With r2SCAN, we obtain for CsCl-type LiMg an electronic DOS in a window of about ±0.4 eV centered on the Fermi energy of 0.384 states/eV per atom.